formula, space group, case, theory, remark, result
Ga2O3 with an amorphous structure, -, "Ga atom (bonded to 4 O; to 5 O without the defect; 3.76 Å from the defect) at an O vacancy (charge +2; the missing O was bonded to 3 Ga; nearest metals Ga at 1.9 Å, Ga at 1.9 Å, Ga at 2.0 Å, Ga at 3.1 Å and Ga at 3.2 Å)", r²SCAN, such values missed their lab check; a learned potential made the glass, nuclear quadrupole coupling constant C_Q of ⁷¹Ga -18.5 MHz; EFG tensor asymmetry 0.40
oxidation of the Ge–Ge bond in the Ge model cluster GeH(OH)2-GeH3 by aqueous H2SO5, -, "3 additional explicit water molecules, 1 M preassociated etchant, stepwise oxidation", LC-ωPBE-D3(BJ)/SMD//B3LYP-D4, this method missed its lab check, "complexation free energy at 25 °C (reactant complex minus separated reactants) 12.2 kJ mol⁻¹; ΔG‡(TS1) vs. separated reactants (Ge–O formation, 25 °C) 34.3 kJ mol⁻¹; ΔG for forming the first intermediate, an adduct, from the separate reactants at 25 °C 26.3 kJ mol⁻¹; ΔG of TS2 vs. separated reactants (H transfer, 25 °C) 32.1 kJ mol⁻¹; relative Gibbs energy of the adduct INT2 (25 °C, separated reactants as zero) 26.7 kJ mol⁻¹; Gibbs energy of the third transition state relative to the separated reactants (2 Ge-O bonds form, Ge-Ge breaks and O-O breaks, 25 °C) 121.2 kJ/mol"
ordered Hf0.5Zr0.5O2, Pc, "nearest-neighbor Ga_{Hf}–Va_{O} pair, O site, 2 Hf + 1 Zr neighbours at a mean 2.11 Å, net moment 1 μB at charge -2 and 0 μB at charge -3", DD-r²SCAN, it has rearranged away from the named sites; such values missed their lab check, "E_rel (q = -2, from the q = -3 geometry) 0.89 eV; Huang–Rhys factor S for relaxation in charge state -2 from the geometry of charge state -3 33; ħΩ (charge -2, -2/-3 configuration coordinate) 21 meV; E_rel (q = -3, from the q = -2 geometry) 0.81 eV; Huang–Rhys factor S for relaxation in charge state -3 from the geometry of charge state -2 27; ħΩ (charge -3, -2/-3 configuration coordinate) 22 meV"
amorphous In-Ga-Zn oxide (In:Ga:Zn = 3:2:1), -, "O atom (bonded to 2 In and 2 Ga; to 2 In and 1 Ga without the defect; 3.15 Å from the defect) at an O vacancy holding one H (charge -1; as H on metal; the missing O was bonded to 2 In, 1 Ga and 1 Zn; nearest metals Ga at 2.1 Å, In at 2.1 Å, Zn at 2.5 Å, In at 2.5 Å and In at 3.6 Å)", r²SCAN, "such values missed their lab check; a learned potential made the glass; metals trap two of the electrons, and in HSE06 such forms are almost never as stable as charge +1; includes a lasting rearrangement of the glass", C_Q(¹⁷O) 3.18 MHz; EFG tensor asymmetry 0.72
"a-HfO2, initially bare, after adding HCl at 0.8 nm⁻²", -, "recoil ejection of HfCl from the surface, HfCl with 5 Hf-O bonds to the surface given a translational kick straight out along the normal, its Hf starting 2.21 Å under the highest atom, in a 1.19 nm² cell at 0 K", r²SCAN molecular dynamics, "not checked against measurements; may be off, as the trajectory didn't conserve energy well; a learned potential made the glass; the threshold for a recoil of one of its atoms alone could be quite different", E_th for ejection of Hf as HfClO2 24.7 eV
Cl-adsorbed monolayer MoS2 at a coverage of 8.6 Cl nm⁻², -, 1.40 nm² surface cell, HSE06//r²SCAN+rVV10, "a rebuilt layer, which a real surface needn't reach; its electronic state is in doubt", "ΔV_vac relative to the unmodified surface, referenced to the bulk-like potential in the slab interior 0.54 eV"
Q³ α-cristobalite SiO2(101) surface (4.9 SiOH nm⁻²), -, "loss peak (mostly the O-H stretch of weakly hydrogen-bonded OH bonded to Si; the lower in wavenumber of 2 such) in the infrared difference spectrum (after less before, reacting groups only, field normal to the surface, 20 cm-1 line width) of the step O-H* + Mo(NtBu)2(NMe2)2 → O-Mo(NtBu)2(NMe2)* + HNMe2, cell area 1.6 nm²", r²SCAN+rVV10, not checked against measurements; the product may have lower forms, "IR int. loss (normalized per cell, height-matched single line) 36 km/mol"
α-Al2O3, R-3c, "F on O's site next to N on O's site, charge -1, spin 1/2, about C1 symmetry, nucleus: F with 3 Al at 1.75 to 2.10 Å, part of the defect, 2.41 Å from the atom with the most spin", HSE, this charge is never the stable one; in a test radical the isotropic part was over 25% off the all-electron value, ¹⁹F hyperfine A-tensor eigenvalue with the smallest absolute value 1755 MHz; principal value of A(¹⁹F) with the second-largest magnitude 1761 MHz; largest-magnitude ¹⁹F HFC tensor principal component 2044 MHz; core-polarization contribution to the isotropic ¹⁹F hyperfine constant -27.9 MHz
reaction 2 AlH(CH3)2(g) + RuO4(g) → RuAl2(s) + 4 CO(g) + 7 H2(g), -, -, ωB97M(2) with measured sublimation enthalpies and rev-vdW-DF2's formation energy of the solid, the same calculation in ωB97M-V missed its lab check, reaction enthalpy ΔH at T = 298 K -3.75 eV
In2O3 with an amorphous structure, -, "O atom (bonded to 3 In at 2.03 to 2.15 Å) (the higher in coupling of 2 such), defect-free, melt-quenched sample 7", r²SCAN, such values missed their lab check; a learned potential made the glass, C_Q(¹⁷O) 4.35 MHz; EFG tensor asymmetry 0.82
Mo2C, Pbcn, "vacancy-assisted Sc migration, substituting for Mo, with an Mo vacancy partner, cell setting a < c < b", optB86b-vdW on r²SCAN geometries, not checked against measurements; activation energies built on it missed their lab check, "migration barrier E_m (∥ [100]) 2.73 eV; upper-bound migration barrier for diffusion in the (010) plane 2.75 eV; upper limit on the migration energy for diffusion in all three dimensions 2.75 eV; peak energy of the highest impurity–vacancy exchange step, measured from the most strongly bound impurity–vacancy pair 2.41 eV"
Ga grain-boundary diffusion in the (10-11)[1-210] symmetric tilt GB of HCP Ru, -, -, GGA-PBEsol, the same calculation in r2SCAN missed its lab check, E_segr vs the solute in its ground-state site in bulk Ru (<0 = bound) -0.60 eV
wurtzite AlN, P63mc, "As on Al's site, net spin 1 μB at charge +1 and 0 μB at charge 0", r²SCAN + one-dimensional multiphonon theory with HSE06 coupling, "one charge is never the lowest (negative U); one vibration describes it poorly; depends on where the coupling is taken; such values missed their lab check badly, and real capture can be far faster", "direct multiphonon hole capture cross-section at room temperature, charge state 0 2.9e-17 cm²"
NH-terminated TiN(111) (1 ML of NH on the sites of the next N layer), -, "I atom (in I3Ti; bonded to Ti; accepting an H bond from N; one of 3 alike) of the adsorbed product of the step N-H* + TiI4 → N-TiI3* + HI, at a coverage of 1.08/nm²", r²SCAN ΔSCF on r²SCAN+rVV10 geometries, not checked against measurements; an idealized termination; the product may have lower forms, "core-level I 3d5/2 binding-energy shift (relative to I bonded to Ti in gaseous titanium tetraiodide, after adding the adsorbate-free surface's work function) -5.16 eV; initial-state part of the I 3d5/2 shift (relative to I bonded to Ti in gaseous titanium tetraiodide, after adding the adsorbate-free surface's work function) -3.50 eV; final-state (screening) part of the I 3d5/2 shift (relative to I bonded to Ti in gaseous titanium tetraiodide, after adding the adsorbate-free surface's work function) -1.66 eV"
silicon–oxygen bond rupture by F⁻ in water for the SiF3–OTi(OH)3 cluster representing titanium silicate, -, "explicit solvation by 3 further H2O, 1 mol dm⁻³ etchant, by an associative mechanism", ωB97M-V/C-PCM//B3LYP-D4, "this method missed its lab check; the change with temperature is unreliable; the metal has fewer neighbors than in many solids, so may react far more easily than its film; the metal may hold too few waters; forms with a further bridge, which can be much lower, were left out", log10 of the per-bond transition state theory rate in s⁻¹ at 80 °C in 1 M etchant 5.4
ferroelectric LiTaO3, R3c, Au_{Ta}, HSE, -, "shortest Au–O separation, defect charge +4 1.94 angstrom; distance of the Au atom from the lattice site, charge +4 0.20 angstrom; shortest Au–O separation, defect charge +3 1.95 angstrom; distance of the Au atom from the lattice site, charge +3 0.21 angstrom; shortest Au–O separation, defect charge +2 1.94 angstrom; distance of the Au atom from the lattice site, charge +2 0.18 angstrom"
isolated Si atom on suspended monolayer h-BN with one B monovacancy, -, in its as-landed position, r²SCAN+rVV10, -, d_⊥ from the sheet midplane 0.87 angstrom; Bader effective charge of Si 2.31 e; site-projected magnetic moment of Si inside its PAW sphere 0.25 μ_B; shortest guest–sheet Si–N distance 1.70 angstrom; maximum displacement of the membrane atoms 0.89 angstrom; total m_spin 1 μ_B
amorphous ternary oxide containing gallium and zinc in a mole ratio of 1 to 5, -, "Zn atom (bonded to 4 O; 2.57 Å from the defect) at interstitial H (charge -1; as a hydroxyl; nearest metals Zn at 2.5 Å, Zn at 2.6 Å, Zn at 2.7 Å, Zn at 2.8 Å and Zn at 2.9 Å)", LAK on r²SCAN geometries, "such values missed their lab check; a learned potential made the glass; metals trap two of the electrons, and in HSE06 such forms are almost never as stable as charge +1; includes a lasting rearrangement of the glass; the sign means little, as η is near 1", ⁶⁷Zn NMR quadrupolar coupling parameter C_Q -14.9 MHz
the aqueous cleavage of the Ge-Si bond of GeH(SiH3)2-SiH3 (a cluster model of SiGe) by NH2O⁻, -, "3 further explicit waters, etchant at 1 mol/L, direct path with no adduct", PBE0-D3(BJ)/SMD//B3LYP-D4, this method missed its lab check; ωB97M-V's barriers for Ge and SiGe are far above those from measured etch rates, Gibbs energy of activation at 25 °C taken as the largest increase from the reactants or any preceding minimum 142.2 kJ mol⁻¹; log10 of the per-bond transition state theory rate in s⁻¹ at 25 °C in 1 M etchant -12.1
clean Si(001)-2x1 with its in-plane lattice constant changed by +1.5%, -, "reaction Ga (second layer) + Si (top layer) → Ga (top layer) + Si (second layer) (direct exchange between the top two layers; the two bonded atoms swap places directly, with no adatom or vacancy to help), 2.44 nm² surface cell", rev-vdW-DF2//r²SCAN+rVV10, not checked against measurements; a bare dimer is flat rather than buckled in some state; on this stretched face a flat dimer may be lower, back-reaction barrier (largest minimum-to-saddle climb) 1.66 eV
Ti, P63/mmc, "free-standing 1.16 nm diameter [2-1-10] nanowire, 18 atoms per repeat", r²SCAN, "this method missed its lab check on elements' work functions; partly reconstructed from the ideal cut; magnetic here, unlike the bulk, perhaps spuriously", WF 3.76 eV
"loss of one H atom from adsorbed CH2CHCH2O to the Ni(111) surface, leaving CH2CHCHO* and H*", -, -, r²SCAN+rVV10//rev-vdW-DF2, not checked against measurements, "surface reaction energy ΔE, each adsorbate in its own cell -0.29 eV"
ZrN, Fm-3m, Os_{N}, r²SCAN, -, net Bader charge of osmium -2.01 e; Os magnetic moment 0 μ_B; V_rel 17.7 Å³; nearest Os–Zr separation 2.45 angstrom
amorphous solid Co65W35, -, "melt-quench structure, FM start, frozen ions, spin-up and spin-down conductivities added", PBEsol + Kubo-Greenwood, this method missed its lab check on glasses; spin mixing could raise it; not fully relaxed; a learned potential made the glass, residual resistivity 123 μΩ-cm